We ran r2SCAN meta-GGA on Ga$_{2}$Au$_{4}$Cu$_{3}$ (C2/m, no. 12) and found that its nearest neighbours (Cu–Ga) is 2.61 Å and its nearest neighbours (Cu–Au) is 2.67 Å. When GaIrCoV (F$\bar{4}$3m, no. 216) is calculated with r2SCAN meta-GGA, the states at Fermi level with spin-orbit coupling is 0.16 per eV per atom. We ran r2SCAN+rVV10 on KAgTiSe3 (P21/m) and found that its nearest neighbours (Ti–Se) is 2.52 Å, its nearest neighbours (Ag–Se) is 2.55 Å and its nearest neighbours (K–Se) is 3.25 Å. When monoclinic Na2NiOsO6 (P2_1/c, monoclinic) is calculated with r2SCAN+U shifted to the HSE06 gap, the refractive index at 589 nm (at 54° from a) is 3.55, the refractive index at 589 nm (at 19° from c) is 3.60 and the refractive index at 589 nm (along b) is 3.62. When Zn2MnBr8 (C2/m) is calculated with r2SCAN+U+rVV10, the energy of formation is -0.8 eV per atom. We ran r2SCAN+U shifted to the HSE06 gap on CoCdNa$_{2}$O$_{4}$ (I$\bar{4}$, no. 82) and found that its computed onset above band gap is 0.09 eV, its onset of direct absorption at 10 per μm is 2.84 eV, its direct absorption at 589 nm is 0.00 per μm and its efficiency of an ideal solar cell 0.5 μm thick by direct absorption is 10.6 %. We ran r2SCAN meta-GGA on Al$_{3}$Mo$_{2}$Sc$_{4}$C$_{3}$ (C2/c, no. 15) and found that its energy of formation is -0.5 eV per atom. We ran HSE06 hybrid DFT on UAc$_{2}$Rb$_{3}$S$_{6}$ (C2/m, no. 12) and found that its computed band gap is 1.3 eV.